Simulation summary

PBEsol run on Au2C (P63/mmc) finished: mass per unit volume = 15.97 g/cm³, mean nearest-neighbor separation = 2.292 Å, a-axis lattice constant = 3.108 Å, unit-cell edge length c = 10.09 Å, ⟨dNN⟩ (C site, 6-fold coordination) = 2.292 Å
r2SCAN run on SrPt3P (I4mm) finished: mass per unit volume = 12.77 g/cm³, mean nearest-neighbor separation = 2.460 Å, a-axis lattice constant = 4.133 Å, unit-cell edge length c = 10.72 Å, ⟨dNN⟩ (Sr site, 16-fold coordination) = 3.264 Å
r2SCAN run on ordered ScTa0.5Nb0.5O4 (#5) finished: mass per unit volume = 6.197 g/cm³, mean nearest-neighbor separation = 1.933 Å, a-axis lattice constant = 6.800 Å, unit cell dimension b = 10.58 Å, unit-cell edge length c = 4.940 Å, ∠(a, c) of the conventional cell = 132.1 °
r2SCAN run on ordered Hg0.25Zn0.75S0.5Te0.5 (#160) finished: mass per unit volume = 5.854 g/cm³, mean nearest-neighbor separation = 2.467 Å, a-axis lattice constant = 4.133 Å, unit-cell edge length c = 41.20 Å, ⟨dNN⟩ (Hg site, 4-fold coordination) = 2.763 Å